Calculated properties

Q: What does r2SCAN+rVV10 give for monoclinic FeCoRhSbAs4 in Cc?
A: The theoretical density is 7.91 g cm⁻³, the decomposition energy ΔEd (compound minus competing phases) is 72 meV atom⁻¹, the cohesive energy (E_coh) is 4.14 eV atom⁻¹ and the N(EF) is 0.19 per eV per atom.

Q: What does r2SCAN meta-GGA give for orthorhombic Li2Mn2GeO5 in Pnma?
A: The modulus of rigidity (G) is 33 GPa and the E-modulus is 87 GPa.